Calculated properties

compound; space group; case; method; remark; net spin magnetic moment per cell [μB]; maximum local spin moment [μB]
Hf2SnSe6; P-3m1; As substituting for Se (site 1 of 3), 1 in 24; DFT-LDA; doubtful; 0.333; 0.035
tetragonal barium calcium tungsten oxide (Ba2CaWO6); I4/m; La_Ba, sublattice concentration 1/6; DFT (r2SCAN); doubtful; 0.346; 0.147
ceria (ceric oxide); -; Nd_Ce, sublattice concentration 1/8; WC; -; 2; 2.334
rhombohedral BiFeO3; R3c; neutral O vacancy, 40-atom cell; DFT (r2SCAN); -; 0.000; 3.744